Computed values

r2SCAN meta-GGA gives the H atom at the [12̄10]-axis symmetric tilt grain boundary on the (101̄3) plane of hcp Ru (replacing ruthenium 0.5 Å from the grain-boundary plane, one solute atom for every 0.67 nm²) (remark: this method missed its lab check; the solute relaxes over 1 Å off that site) a segregation energy relative to an interstitial site in bulk Ru (negative = favorable segregation) of 1.51 eV.